First-principles data

When a loss peak (mostly the O-H stretch of OH bonded to Si) in the infrared difference spectrum (after less before, reacting groups only, field normal to the surface, 20 cm-1 line width) of the step O-SiMe3* + SiH2(NEt2)2 → O-SiH2(NEt2)* + SiMe3(NEt2) (earlier: SiMe3(NMe2) binds at O-H and loses NMe2 as HNMe2) on α-cristobalite SiO2(101) with 4.9 single silanols per nm² (1.6 nm² cell) is calculated with r²SCAN+rVV10 (remark: not checked against measurements; the product may have lower forms), the per-cell reduction in infrared intensity IIR, from peak height as a single-line equivalent is 29 km/mol.